Calculated properties

When O on As's site next to Si on Al's site in zinc-blende AlAs (F-43m) (charge 0, C3v symmetry, local vibrational mode: the 4th highest of 8, 2-fold degenerate, in a phonon gap) is calculated with r2SCAN, the share of the mode's kinetic energy (on an Al 1.90 Å from the defect's O, the 3rd highest in share of 3 such) is 0.04, the share of the mode's kinetic energy (on an As 2.45 Å from the defect's Si, the higher in share of 2 such) is 0.02, the share of the mode's kinetic energy (on an As 2.45 Å from the defect's Si, the lower in share of 2 such) is 0.02 and the share of the mode's kinetic energy (on a nearby As) is 0.02.

We ran r2SCAN+rVV10//rev-vdW-DF2 on the reaction Ru(PF3)4* → Ru(PF3)3* + PF3* on Al/Ru-terminated RuAl(110) (remark: this method puts whole depositions too far uphill; the slab's lower magnetic state isn't used) and found that its reaction energy (each species adsorbed separately) is -0.70 eV.

We ran HSE06 (partly with r2SCAN force constants) + T-matrix and Boltzmann transport on Y incorporated on the Ga sublattice in IGZO (ZnInGaO4) (R3m) (ordered model, neutral, 1e20 defects/cm³) (remark: the same calculation in r2SCAN missed its lab check; the real, disordered material conducts heat much less well) and found that its lattice thermal conductivity at 300 K (along c) is 16.8 W/(m K).

When the gas-phase reaction MoO2(acac)2 + SiH(NH2)3 → MoH(O)2(acac) + Si(NH2)3(OC(CH3)(CHC(O)(CH3))) (second reactant: a molecular model of a hydride on nitride; surface modeled: silicon nitride; acac: acetylacetonate) is calculated with ωB97X-D3(BJ), the reaction entropy at 298 K and 1 bar is 26.7 J/(mol K) and the zero-point contribution to the reaction enthalpy is -0.4 kJ/mol.

We ran DD-PBE0 on r2SCAN geometries on an Pt atom dissolved interstitially in amorphous Al2O3 (charge +4, Fermi level at mid-gap, mean over cells' lowest sites) (remark: not checked against measurements; a learned potential made the glass; charge or spin leaves the guest in some cells; an electronic state is unsure) and found that its solution energy (against a free Pt atom) is 2.87 eV.

We ran r2SCAN-D4/SMD//B3LYP-D4 on the aqueous cleavage of the Ti-O bond of Ti(OSiH3)2(OH)-OSiH3 (a cluster model of a silicate of Ti) by H2O2 (keeping its O-O bond) (3 further explicit waters, etchant at 1 mol/L, a path on which the metal first binds the new group) (remark: this method missed its lab check; in ωB97M-V/SMD it lies below a neighboring minimum, so is no barrier from that side; includes the metal's uptake of water; the metal may hold too few waters; forms with a further bridge, which can be much lower, were left out) and found that its Gibbs energy of the fourth transition state relative to the separated reactants (H transfer, 25 °C) is -11.8 kJ/mol.

We ran LAK with a full core hole on r2SCAN geometries on an O atom (neighbours Ga at 1.94 Å (which has 4 O), Zn at 2.00 Å (5 O), Zn at 2.03 Å (4 O), In at 2.17 Å (5 O); 2.52 Å from the defect) at an O vacancy (charge +2; the missing O was bonded to 1 In, 1 Ga and 2 Zn; nearest metals Ga at 2.2 Å, Zn at 2.2 Å, Zn at 2.3 Å, In at 2.5 Å and Zn at 2.9 Å) in amorphous InGaZnO_x (In/Ga/Zn molar ratio 1/3/6) (1 eV broadening, energy scale calibrated to ZnO's measured peak) (remark: not checked against measurements; a learned potential made the glass) and found that its peak cross-section of the O K-edge absorption (1st of 3 peaks) is 0.98 Mb, its peak cross-section of the O K-edge absorption (2nd of 3 peaks) is 1.01 Mb and its peak cross-section of the O K-edge absorption (3rd of 3 peaks) is 0.40 Mb.

We ran HSE06 on a Ti–Mg defect pair (Ti_Hf–Mg_Hf) in monoclinic hafnium(IV) oxide (charge -1, spin 1/2, about C1 symmetry, nucleus: Ti with 7 O at 1.78 to 2.40 Å, part of the defect, 4.2 Å from the atom with the most spin) (remark: transition-metal guests' couplings missed their lab check; this charge is never the stable one) and found that its principal ⁴⁷Ti hyperfine value (smallest in size) is 0.00 MHz, its principal ⁴⁷Ti hyperfine value (middle in size) is 0.02 MHz, its principal ⁴⁷Ti hyperfine value (largest in size) is -0.13 MHz and its core-polarization part of the isotropic ⁴⁷Ti hyperfine coupling is -0.03 MHz.

When the etch step (*Ge)2Ge(OH)2 + H2O(g) → (*Ge)Ge(OH)3 + *GeH (H2O breaking the Ge-Ge back bond; once the site has reacted with 1 H2O) on (111) surface of germanium with every outermost atom terminated by a single hydrogen atom (1.25 nm² cell) is calculated with RPBE//r2SCAN+rVV10 (remark: not checked against measurements), the adsorption energy before reaction (negative if bound) is -0.24 eV and the reaction energy (from the separated reactants to the product) is 0.64 eV.

When a surface Al atom (bonded to 7 Al, and to 2 O of the adsorbate; 0.2 Å above the adsorbate-free surface's top heavy atom) beside reacted RuO4 (split into O3Ru (on Al) and O (on Al)) on bare Al(111) surface (coverage 0.91 per nm²) is calculated with PBEsol ΔSCF on r2SCAN+rVV10 geometries (remark: its lab check passed, but had no case like this; other products may be lower), the core-level Al 2p3/2 binding energy (from the Fermi level, calibrated to one measured line) is 73.44 eV and the core-level Al 2p3/2 binding-energy shift (relative to the substrate's own line) is 0.80 eV.

When Li on Ga's site next to Si on Ga's site in wurtzite GaN (P63mc) (charge 0, spin 1/2, about Cs symmetry, nucleus: Li with 3 N at 1.95 to 2.02 Å, part of the defect, 2.47 Å from the atom with the most spin) is calculated with HSE06, the principal ⁷Li hyperfine value (smallest in size) is -1.05 MHz, the principal ⁷Li hyperfine value (middle in size) is -8.23 MHz and the principal ⁷Li hyperfine value (largest in size) is -8.47 MHz.

When wurtzite GaN with Fe replacing Ga at the 180° domain wall on (21-30) (an IDB* with a kink every 2½ cells, whose step moves those kinks, charge 0, one defect per 87 Å² of wall) is calculated with HSE06 on r2SCAN+rVV10 geometries (remark: not checked against measurements), the binding energy to the wall (positive if they attract) is 0.073 eV and the size of its energy difference between the two domains is 0.000 eV.

When a N–Be defect pair (N_B–Be_B) in hexagonal boron nitride (at the measured lattice, charge -1, atom: Be with 3 N at 1.54 to 1.56 Å, part of the defect) is calculated with r2SCAN ΔSCF (remark: such values missed their lab check, which had only other elements; functionals differ on Be's initial-state shifts), the initial-state part of the Be 1s shift (relative to Be on B's site at charge -1) is 0.25 eV and the final-state (screening) part of the Be 1s shift (relative to Be on B's site at charge -1) is -0.04 eV.

When an ordered monolayer of the phosphonic acid C8H19O3P (R-PO(OH)2 → RPO3H* + ½ H2, R = octyl) on clean NiAl(110) surface (3.46 molecules per nm², 2 per cell) is calculated with optB88-vdW on rev-vdW-DF2 geometries (remark: this kind of calculation missed its lab check; such changes were mostly too negative; noisy by about 0.05 eV), the change in work function on coating is -1.65 eV.

We ran rev-vdW-DF2 on the band of the rock of BH2 bonded to Si (one mode per cell) at the reacting site after the step BH3(g) → BH2* + H* (at the two atoms of one dimer (bare Si and bare Si)) on clean Si0.25Ge0.75(001)-2×1 (2.5 nm² cell) (remark: the product may have lower forms) and found that its harmonic wavenumber is 569 cm-1.

When a Zn atom (bonded to 4 O; 3.96 Å from the defect) at an O vacancy (charge 0; the missing O was bonded to 1 Ga and 3 Zn; nearest metals Zn at 1.4 Å, Ga at 1.7 Å, Zn at 2.5 Å, Zn at 2.7 Å and Zn at 2.8 Å) in amorphous Ga-Zn oxide (Ga:Zn = 1:2) is calculated with r2SCAN (remark: such values missed their lab check; a learned potential made the glass), the quadrupole coupling C_Q of ⁶⁷Zn is 21.6 MHz and the field-gradient asymmetry η is 0.68.